Calculated properties

Compound & Space group & Case & Theory & Remark & Result \\
\hline
VIr3 & I4/mmm & - & GGA-PBEsol & - & electronic density of states near the Fermi level (within about 0.2 eV) 0.738 states/eV per atom; ⟨vF⟩ 4.177 10⁵ m/s \\
BiNa & - & (110) film, about 12 Å thick ({100} on the underlying cubic axes) & WC & doubtful & electronic density of states near the Fermi level (within about 0.2 eV) 0.634 states/eV per atom \\
NiPdCo(11-20) surface & P3m1 & 5.2 Å film & r²SCAN & - & electronic density of states near the Fermi level (within about 0.2 eV) 0.863 states/eV per atom; spin polarization around the Fermi energy -67.80 %; highest spin moment of any atom 2.150 μB \\
CrSi2-type Sn₂Hf(0001) surface & - & 12.6 Å film & GGA-PBE & - & electronic density of states near the Fermi level (within about 0.2 eV) 0.553 states/eV per atom \\